Calculated properties

Task: estimate the r2SCAN with semicore states result for an In atom (bonded to 6 O at 2.08 to 2.45 Å) in amorphous form of InGaZnO4 (no defects, quench #7) (remark: such values missed their lab check, which had only other elements; a learned potential made the glass).
Answer: ¹¹⁵In NMR quadrupolar coupling parameter C_Q 341 MHz